First-principles data

Pd5Zn3 in Cmmm, +3% biaxial strain in the (010) plane by DFT (r2SCAN) → distance from palladium to the furthest atom in its first coordination sphere 3.086 Å, out-of-plane strain normal to (010) -3.606 %
PdSe2 in P21/c, -1% biaxial strain in the (010) plane by rVV10 → distance from palladium to the furthest atom in its first coordination sphere 2.520 Å, out-of-plane strain normal to (010) 0.476 %
Fe5Co3NiPd in Cm, +1.5% uniaxial strain along [010] by DFT-PBEsol → distance from palladium to the furthest atom in its first coordination sphere 2.870 Å, avg. transverse strain ε_T -0.481 %
MnPd4 in #2, uniaxial [010] strain of +1% by DFT (r2SCAN) → distance from palladium to the furthest atom in its first coordination sphere 2.792 Å, avg. transverse strain ε_T -0.343 %
Co3Pd4Ni in #25, uniaxial [010] strain of -1% by DFT-PBEsol → distance from palladium to the furthest atom in its first coordination sphere 2.706 Å, avg. transverse strain ε_T 0.306 %
SrCaPd2O6 in Amm2 by DFT (r2SCAN) → distance from palladium to the furthest atom in its first coordination sphere 2.052 Å
Fe2Pd5 in #15, uniaxial [010] strain of -1.6% by DFT-PBEsol → distance from palladium to the furthest atom in its first coordination sphere 2.942 Å, avg. transverse strain ε_T 0.598 %
Y3Cu2Pd2Ga4 in #8, biaxially strained by +4.5% in the (001) plane by DFT (r2SCAN) → distance from palladium to the furthest atom in its first coordination sphere 3.285 Å, out-of-plane strain normal to (001) -5.114 %